LDA+U run on monoclinic iron oxychloride in #13, -1.5% [100] uniaxial strain, lateral dimensions fixed finished: magnetic moment = 0.0 μB per atom
r²SCAN run on monoclinic Cd2O7PV in #4 finished: magnetic moment = 0.0 μB per atom
GGA-PBEsol run on tetragonal O6RuSnSr2 in #87, ε_[001] = +0.8%, uniaxial finished: magnetic moment = 0.2 μB per atom
r²SCAN run on HfSe2Te2V, free-standing 2D crystal finished: magnetic moment = 0.2 μB per atom